First-principles data

reconstructed clean C54-TiSi$_2$(001) after adsorption of 7.7 I per nm², surface unit cell of 1.57 nm²; RPBE//r2SCAN+rVV10 (remark: a rebuilt layer, which a real surface needn't reach); electron work function: 4.83 eV; change in work function from the unmodified surface: 0.53 eV
initially unpassivated rhodium (111) surface with sulfur adsorbed to an areal density of 4.0 atoms/nm², surface unit cell of 0.75 nm²; r2SCAN+rVV10 (remark: r2SCAN+rVV10's magnetism here may be an artefact; this method missed its lab check on level shifts); electron work function: 5.31 eV; change in work function from the unmodified surface: 0.07 eV
Pt2Al3 (P-3m1), free-standing 1.04 nm thick (0001) film, 10 atomic layers, both faces Al-terminated and cut 0.97 Å above the next Pt layer; PBEsol on rescaled r2SCAN geometries (remark: this method missed its lab check on elements' work functions); Φ: 4.26 eV